vdW-DF2 predicts that orthorhombic Cs3Na3H4F2 in Amm2 (remark: doubtful: the cell and its end members may not have kept one structure) has a mixing energy relative to Cs3H2F and Na3H2F in the I4/mmm structure of 142.5 meV/atom.

r2SCAN predicts that orthorhombic CsNa5H4F2 in Cmmm (remark: doubtful: the cell and its end members may not have kept one structure) has a mixing energy relative to Cs3H2F and Na3H2F in the I4/mmm structure of 135.3 meV/atom.